DFT results

rhombohedral AlNb3O6 (R-3) | DFT (r2SCAN) | ΔH_f: -2.71 eV atom⁻¹
tetragonal Bi4Fe2O9 (P-421c) | r²SCAN+U | bulk modulus B: 72 GPa